Calculated properties

According to a mean-field microkinetic model on rev-vdW-DF2 (worse than guessing on published processes), thermal ALD of Mo on Mo(111) from Mo(N(CH3)2)4, then Al(CH3)3 (doses: 10 Pa for 2 s then 100 Pa for 10 s, with 5 s purges) (remark: this model missed its lab check; the model has no sink for the precursor's carbon, so any that stays limits growth; saturation is unsure, as dense layers rebuild the surface; no growth of Mo, with solid C favoured; that may be false, as this functional puts deposition too far uphill) has a net Mo growth per cycle at 100 °C of 0.00 atoms/nm², a net Mo growth per cycle at 200 °C of 0.00 atoms/nm², a net Mo growth per cycle at 300 °C of 0.00 atoms/nm² and a net Mo growth per cycle at 400 °C of 0.00 atoms/nm². According to a mean-field microkinetic model on r2SCAN+rVV10//rev-vdW-DF2 (worse than guessing on published processes), thermally activated (plasma-free) ALD of Mo3Si on Mo3Si(110) with Si termination, exposures in the order MoF6, SiHCl3, H2 (doses: 10 Pa for 2 s then 100 Pa for 10 s then 100 Pa for 10 s, with 5 s purges) (remark: this model missed its lab check; some by-products' volatility is assumed; saturation is unsure, as dense layers rebuild the surface; no growth of Mo3Si; that may be false, as this functional puts deposition too far uphill; the outcome rests on a by-product's vapour pressure, which is very unsure) has a net Mo growth per cycle at 200 °C of -0.013 atoms/nm² and a net Si growth per cycle at 200 °C of 0.00 atoms/nm². According to a mean-field microkinetic model on RPBE//rev-vdW-DF2 (worse than guessing on published processes), thermal ALD of MoSi2 on Si-terminated hexagonal MoSi2(10-11) from Mo((CH3)3CN)2(N(CH3)2)2, then SiH3CH3 (doses: 10 Pa for 2 s then 100 Pa for 10 s, with 5 s purges) (remark: this model missed its lab check; growth from the precursor alone may be false; the model has no sink for the precursor's carbon, so any that stays limits growth; saturation is unsure, as dense layers rebuild the surface; no growth of MoSi2; that may be false, as this functional puts deposition too far uphill) has a net Mo growth per cycle at 400 °C of 0.00 atoms/nm² and a net Si growth per cycle at 400 °C of 0.00 atoms/nm². At the level of a mean-field microkinetic model on RPBE//rev-vdW-DF2 (worse than guessing on published processes), the Mo5Si3 film grown by thermal ALD from sequential MoF5 and SiH2I2 exposures, in that order, on Si-terminated Mo5Si3(110) (doses: 10 Pa for 2 s then 100 Pa for 10 s, with 5 s purges) (remark: this model missed its lab check; growth from the precursor alone may be false; some by-products' volatility is assumed; saturation is unsure, as dense layers rebuild the surface; no growth of Mo5Si3; that may be false, as this functional puts deposition too far uphill) shows a net Mo growth per cycle at 100 °C of 0.00 atoms/nm², a net Si growth per cycle at 100 °C of 0.00 atoms/nm², a net Mo growth per cycle at 200 °C of 0.00 atoms/nm² and a net Si growth per cycle at 200 °C of 0.00 atoms/nm².